{"compound": "Ba3HfTi2O9 (barium hafnium titanium oxide)", "space_group": "P-3m1", "method": "HSE06 hybrid DFT", "calculated E_gap [eV]": 3.7}
{"compound": "sodium yttrium oxide (NaYO2)", "space_group": "R-3m", "method": "HSE06 hybrid DFT", "calculated E_gap [eV]": 6.0}